Simulation summary

Holes in BaCN2 in R-3c was studied in r2SCAN + SOC, where its thermoelectric power (TEP) at 600 K with doping of 1e+18 per cubic centimetre equals 784 μV K⁻¹, its thermoelectric power (TEP) at 600 K with doping of 1e+19 per cubic centimetre equals 586 μV K⁻¹, its thermoelectric power (TEP) at 600 K with doping of 1e+20 per cubic centimetre equals 387 μV K⁻¹ and its thermoelectric power (TEP) at 600 K with doping of 1e+21 per cubic centimetre equals 190 μV K⁻¹.
Within r2SCAN+rVV10, Ca₂MgSbAs in Cmc2₁, no. 36 is found to have a one-dimensional r.m.s. amplitude of vibration of calcium atoms at 298 K of 0.110 Å, a one-dimensional r.m.s. amplitude of vibration of magnesium atoms at 298 K of 0.103 Å, a one-dimensional r.m.s. amplitude of vibration of antimony atoms at 298 K of 0.094 Å and a one-dimensional r.m.s. amplitude of vibration of arsenic atoms at 298 K of 0.102 Å.
BiCuMo2O8 in P1 was studied in HSE06 + SOC, where its intrinsic conductivity per unit relaxation time (σ/τ) along the best-conducting principal axis at T = 900 K equals 0.00080 ×10¹⁸ per Ω m s, its relaxation-time-normalized conductivity at 900 K (undoped, second-highest principal value) equals 0.00052 ×10¹⁸ per Ω m s and its undoped electrical conductivity over relaxation time along the third principal axis at 900 K equals 0.00031 ×10¹⁸ per Ω m s.
Within r2SCAN+rVV10 and r2SCAN, AgCu₂NbSe₄ in P-42m, no. 111 is found to have a phonon frequency ω of the mode with the highest Raman intensity of 235 1/cm, a percentage of the total Raman spectral area in the strongest line of 51, a Raman efficiency (strongest line) of 2800 ×10⁻⁹ per cm per sr, a total Raman scattering efficiency of 5600 ×10⁻⁹ per cm per sr and a mean ε∞ of 6.59.
AgBS₂ in P2₁, no. 4 was studied in DFT-r2SCAN (remark: signs depend on the cell's orientation), where its piezoelectric tensor component e14 equals -0.09 C m⁻², its piezoelectric tensor component e16 equals -0.25 C m⁻², its piezoelectric tensor component e21 equals -0.33 C m⁻², its piezoelectric tensor component e22 equals -0.11 C m⁻², its piezoelectric tensor component e23 equals -0.26 C m⁻² and its piezoelectric tensor component e25 equals 0.04 C m⁻².
Mg5ZnO6 in C2/m (at 300 K) was studied in DFT-r2SCAN, where its κL along a in a single 100 nm grain equals 11 W m-1 K-1, its lattice thermal conductivity along the b axis within a single 100 nm grain equals 9.3 W m-1 K-1 and its single-grain lattice thermal conductivity κl (c axis, 100 nm grain) equals 10 W m-1 K-1.
Li₄(OH)₃Cl in P2₁/m, no. 11 was studied in DFT-r2SCAN, where its vibrational Helmholtz free energy at 50 K equals 132 meV/atom, its vibrational Helmholtz free energy at 100 K equals 131 meV/atom, its vibrational Helmholtz free energy at 200 K equals 124 meV/atom, its vibrational Helmholtz free energy at 298 K equals 111 meV/atom, its vibrational Helmholtz free energy at 600 K equals 41 meV/atom and its vibrational Helmholtz free energy at 1000 K equals -102 meV/atom.
YSbSe₃ in P2₁/m, no. 11 (at 300 K) was studied in r2SCAN+rVV10, where its force from third-order IFCs as % of that from second-order IFCs at classical thermal displacements equals 19, its % of heat-carrying phonon scattering from 4ph processes equals 5 and its coherences' conductivity κC as a percentage of total lattice thermal conductivity equals 4.
Within HSE06 + SOC, hole carriers in RbLiCrO₄ in P31c, no. 159 is found to have a thermoelectric power (TEP) at 600 K with doping of 1e+18 per cubic centimetre of 819 μV K⁻¹, a thermoelectric power (TEP) at 600 K with doping of 1e+19 per cubic centimetre of 620 μV K⁻¹, a thermoelectric power (TEP) at 600 K with doping of 1e+20 per cubic centimetre of 422 μV K⁻¹ and a thermoelectric power (TEP) at 600 K with doping of 1e+21 per cubic centimetre of 225 μV K⁻¹.
Within DFT-r2SCAN, BaAl₄Sb₂O₁₂ in I4/m, no. 87 is found to have an a-axis CTE at 300 K of 6.0 10⁻⁶/K, a thermal expansion coefficient along the b axis at 300 K of 6.0 10⁻⁶/K and a lattice thermal expansion coefficient (1/c)(dc/dT) at 300 K of 5.7 10⁻⁶/K.
Within r2SCAN+rVV10, SnGe₇Te₈ in R3m, no. 160 is found to have an average linear thermal expansivity at T = 300 K of 13.7 10⁻⁶/K, a mean CLTE, 300 K to 1000 K of 13.8 10⁻⁶/K, a coefficient of thermal expansion at 300 K in the full quasiharmonic approximation of 14.9 10⁻⁶/K, a Grüneisen parameter γ at 300 K of 0.96, a thermal pressure coefficient at 300 K of 1.4 MPa/K and a volumetric expansion from zero-point vibrations relative to the static lattice of 0.22 % of volume.
CaCu(SeO₃)₂ in C2/c, no. 15 was studied in DFT-r2SCAN (remark: without LO-TO splitting), where its highest Γ-point phonon frequency equals 869 1/cm.